Calculated properties

GGA-PBEsol gives a neutral B vacancy (site 3 of 3) in hP12-WB2 (P63/mmc) (48-atom cell, B-rich) a formation energy of 0.03 eV. r2SCAN+rVV10 gives the Na_K defect in Au4KSn2 (I4/mcm) (1 in 4) a near-Fermi-level density of states (DOS, window half-width ≈ 0.4 eV) of 0.336 states/eV per atom. GGA-PBE predicts that the Zr_Nb defect in CNbTi (P3m1) (1 in 9) has a near-Fermi-level density of states (DOS, window half-width ≈ 0.4 eV) of 0.813 states/eV per atom. LDA predicts that the Te_Se^0 defect in a sheet of GeSb2SeTe3 (28-atom cell) has a calculated widest gap in the density of states around E_F of 0.266 eV and a calculated energy separation between the highest filled and lowest empty states of 0.266 eV. HSE06@PBE predicts that the V_O^0 defect in O3SZn4 (P-43m) (32-atom cell) has a calculated widest gap in the density of states around E_F of 1.435 eV and a calculated energy separation between the highest filled and lowest empty states of 1.435 eV. r²SCAN predicts that AlCTi2 MAX phase (11-20) (7.7 Å film) has an E_vac − E_F of 3.15 eV. GGA-PBEsol gives a (001) surface slab of titanium disilicide (about 7 Å thick, with Al for the outermost Si) an E_vac − E_F of 4.49 eV. MACE-MPA-0 (machine-learned potential) predicts that ZrPtSi2 (Pmn21) has an isotropic shear modulus μ (Hill approximation) of 44.48 GPa, a VRH-averaged elastic modulus E of 121.5 GPa, a Hill-averaged Poisson ratio of 0.366, a polycrystalline longitudinal sound velocity of 4.817 km s⁻¹, a polycrystalline shear wave velocity of 2.217 km s⁻¹ and a θ_D from the mean sound velocity of 296.9 K. LDA predicts that ScZn2 (001) (I41/amd) (17.7 Å film) has a near-Fermi-level density of states (DOS, window half-width ≈ 0.2 eV) of 0.753 states/eV per atom. r²SCAN predicts that a sheet of WMoS3Se (Cm) (1 layer) (remark: doubtful) has an ionization potential of 5.62 eV. GGA-PBEsol predicts that HfO6Pb2Sn (Pmm2) has a cell volume per atom of 13.9 Å^3/atom. Experimentally, AlN (P63mc) has an ionisation energy of 9.5 eV (air-exposed epitaxial film, unchanged after sputter and anneal, synchrotron ARUPS). PBE+D4 gives the (001) surface of AlN (Fm-3m) (4.0 Å film) an ionization potential of 5.08 eV. GLLB-SC gives HfZrTi2O8 (Imm2) a harmonic mean of the directional hole effective masses of 2.018 mₑ. LDA gives BaSnS2 (P21/c) an enthalpy of formation of -1.54 eV atom⁻¹. GGA-PBE gives fluorite-type nickel disilicide (111) (18.7 Å film) a near-Fermi-level density of states (DOS, window half-width ≈ 0.2 eV) of 0.311 states/eV per atom. RPBE gives the V_Pd^0 defect (8-fold site) in LaPd5 (P6/mmm) (36-atom cell, La-rich) (remark: doubtful: it includes the strain energy of another functional's geometry) a formation energy of 0.12 eV.